DFT results

Within r2SCAN meta-GGA, NbO$_{6}$TeTl (space group Ima2, #46) is found to have an enthalpy of formation of -1.80 eV atom⁻¹.
Na3Y4AgSe6S2 (space group P2/m) was studied in r2SCAN meta-GGA, where its B$_{0}$ equals 44 GPa.
Within r2SCAN meta-GGA, Nd$_{8}$O$_{32}$SiV$_{7}$ (space group Pmm2, #25) is found to have an enthalpy of formation of -3.21 eV atom⁻¹.
Within r2SCAN meta-GGA, N$_{3}$ScV$_{3}$Zr$_{2}$ (space group P4/mmm, #123) is found to have an average volume per atom of 12.8 Å3/atom.
Rb2MgMn2ZnAs4 (space group C222) was studied in r2SCAN meta-GGA, where its largest site-resolved magnetic moment equals 3.95 Bohr magnetons, its J$_{s}$ equals 0.36 T, its magnitude of the spin polarisation P at the Fermi energy equals 100 % and its energy change from FM to the most stable non-FM ordering equals 31 meV per magnetic atom.
The (10-18) surface of Sc3Hf2B4N3 (space group P63mc) was studied in DFT (PBEsol), where its specific surface energy equals 2.76 J/m^2.
Within r2SCAN meta-GGA, GaSr$_{3}$Te$_{4}$ (space group R$\bar{3}$m, #166) is found to have a magnetic moment of 0.00 Bohr magnetons per atom.
Rh$_{3}$Ru$_{2}$ (space group P$\bar{3}$m1, #164) was studied in r2SCAN meta-GGA, where its average volume per atom equals 13.7 Å3/atom.
Within r2SCAN meta-GGA, a (111) slab of NbPt$_{3}$ (space group I4/mmm, #139) is found to have a specific surface energy of 2.24 J/m^2.
Within RPBE against the same mixture relaxed again, Al$_{5}$MgNb$_{2}$Zr$_{2}$ (space group R$\bar{3}$m, #166) (compare: mixture) is found to have an energy above the competing-phase mixture (RPBE) of 53 meV/atom.
Within r2SCAN meta-GGA, Ga$_{3}$Si$_{5}$Te$_{8}$Zr$_{8}$ (space group Pm, #6) is found to have a density of 6.21 g/cc, an energy above the convex hull of competing phases of 45 meV/atom, an atomization energy per atom of 4.82 eV atom⁻¹ and a DOS at the Fermi level of 0.27 per eV per atom.
Within r²SCAN+rVV10, tetraarsenic trisulfide (space group P2$_{1}$/m, #11) is found to have a theoretical smallest direct gap of 2.39 eV.